First-principles data

| compound | case | method | remark | In 3d chemical shift in binding energy, referenced to the average of all In sites in the defect-free film [eV] |
|---|---|---|---|---|
| a-In-Ga-O (cation ratio In:Ga = 2:1) | In atom (with a share of the trapped electrons; neighbours O at 2.13, 2.19, 2.21 and 2.39 Å; nearest metal Ga at 2.86 Å; 1.9 Å from the defect) at an O vacancy (charge 0; the missing O was bonded to 2 In and 1 Ga; nearest metals Ga at 1.6 Å, In at 1.9 Å, In at 2.6 Å, Ga at 3.1 Å and In at 3.6 Å) | HSE06 ΔSCF on r2SCAN geometries | not checked against measurements; a learned potential made the glass | -0.19 |